Simulation summary

Calculations on the gas-phase ligand exchange Rh(Me-amd)(CO)2 + SiH3N(CH3)2 → Rh(N(CH3)2)(CO)2 + SiH3N(C(CH3)(NCH3))(CH3) (Me-amd: N,N'-dimethylacetamidinate) with ωB97X-D3(BJ) yield a r(Rh–N) of the reacting bond in the first reactant of 2.07 Å, a Rh–N Mayer bond order in the first reactant (reacting bond) of 0.93, a Hirshfeld stockholder charge of the first reactant's rhodium atom of 0.22 e, a bond distance d(Si–N) (reactant 2, reacting bond) of 1.72 Å, a Mayer bond order of the second reactant's reacting silicon–nitrogen bond of 1.11 and a charge on the silicon centre in the second reactant by Hirshfeld partitioning of 0.34 e.